Computed values

Ag2TaNbO6 [R-3, #148] ((1+1) SL) was studied in DFT (r2SCAN), where its electron effective mass equals 0.47 electron masses. A sheet of InGaSSe (two layers, parallel, Se over In) was studied in DFT (r2SCAN) (remark: doubtful), where its electron affinity equals 4.79 eV.